Computed values

formula; space group; case; method; remark; top optical phonon [cm⁻¹]
monoclinic Sb₃AlNAs₃; Cm, monoclinic; using the In₃AlNAs₃ cell parameters; PBEsol; without LO-TO splitting; 662